DFT results

| formula | space group | case | method | remark | highest zone-center phonon frequency [cm⁻¹] |
|---|---|---|---|---|---|
| C18H16S2 | P21/c, #14 | at 4.5 GPa | r²SCAN+D3(BJ) | without LO-TO splitting | 3258 |